Calculated properties

## K2IrBr6 [C2/m]
PBEsol+SOC results
DOS near E_F (about ±0.2 eV): 0.523 states/eV per atom
highest spin moment of any atom: 0.024 μB

## YZn3, (001) film, about 10 Å thick, with Hg for the outermost Zn
optB88-vdW results
DOS near E_F (about ±0.2 eV): 0.579 states/eV per atom

## MnPd4 [I4/m], (001) surface, 5.9 Å film
GGA-PBEsol results
remark: not the ground state
DOS near E_F (about ±0.2 eV): 1.049 states/eV per atom
degree of spin polarisation around E_F: 21.34 %
highest spin moment of any atom: 4.108 μB

## Al5Sc4Ba [P4/mmm]
r2SCAN meta-GGA results
DOS near E_F (about ±0.2 eV): 0.499 states/eV per atom

## Ta2ZrC [Cmmm]
MGGAC results
DOS near E_F (about ±0.2 eV): 0.521 states/eV per atom
avg. Fermi velocity v_F: 4.241 10⁵ m/s

## Pt4RhV5 [P4/mmm], (110)-oriented surface, 7.6 Å film
r2SCAN meta-GGA results
DOS near E_F (about ±0.2 eV): 1.228 states/eV per atom

## NbNi2Zn3 [P4/mmm]
r2SCAN-L results
DOS near E_F (about ±0.2 eV): 0.511 states/eV per atom

## VCo3Ga2 [P4/mmm], (110) surface, 7.6 Å film
rev-vdW-DF2 results
DOS near E_F (about ±0.2 eV): 1.013 states/eV per atom